- Hf₃CN₂ (space group C2/m, No. 12), (100) slab, 14.6 Å thick: DFT-PBE D(E) averaged from about 0.2 eV below to about 0.2 eV above EF 0.380 states/eV per atom
- alpha-BIBO (space group C2, No. 5), point defect Fᵢ⁰, 30-atom supercell, elemental reference states: DFT (LDA) (remark: doubtful: it includes the strain energy of another functional's geometry) energy of formation -1.03 eV